{"compound": "amorphous InGaZnO4 generated with a cooling rate of 270 K/ps", "system": "Zn atom (neighbours O at 1.87, 1.98, 2.04 and 2.31 Å; nearest metal Zn at 2.77 Å; 2.53 Å from the defect) at interstitial H (charge +1; as a hydroxyl; nearest metals Ga at 2.3 Å, Zn at 2.5 Å, Zn at 2.6 Å, Ga at 2.6 Å and Zn at 2.8 Å)", "method": "HSE06 on r2SCAN geometries", "remark": "such values missed their lab check; a learned potential made the glass; includes a lasting rearrangement of the glass", "C_Q (e²qQ/h) of ⁶⁷Zn [MHz]": 32.5, "EFG asymmetry parameter η": 0.89}